Sc2Y (I4/mmm, No. 139) by optB88-vdW → energy of formation 0.06 eV/atom
SrMgAlNbO6 (F-43m, No. 216) by mBJ → median energy of the optical transitions 9.753 eV
ordered Sn0.875Si0.125 (R3m, No. 160), (11-20) biaxial strain, ε = -0.75% by PBEsol → density of states within about 0.2 eV of the Fermi level 0.076 states/eV per atom, energy relative to the unstrained cell 0.972 meV/atom, mean in-plane stress, positive in tension -0.658 GPa
Cs2P2SO5 (Imm2, No. 44), (001) biaxial strain, ε = -1% by PBEsol → theoretical smallest direct gap 4.097 eV